According to DFT (PBE), AlAsO₄ (I-4) has an ε(0) of 4.3.
According to PBE+U, NiIrSr₂O₆ (I4/m) has a lattice constant a of 5.587 Å and a lattice parameter c of 8.075 Å.
At the DFT (PBEsol) level, Sn₃HfO₈ (P2/m) (+1.2% biaxial strain in the (001) plane) shows an average electron effective mass of 0.24 mₑ.
At the DFT (LDA) level, Ta₂SrBa₃O₉ (P-3m1) (-4.5% biaxial strain in the (0001) plane) (remark: doubtful) shows a direction-averaged hole mass mh (harmonic mean) of 1.211 mₑ.